First-principles data

| compound | space group | theory | remark | magnetic moment per atom [μ_B/atom] |
|---|---|---|---|---|
| Fe7Pb7F34 | C2/m | PBEsol+SOC | not the ground state | 0.71 |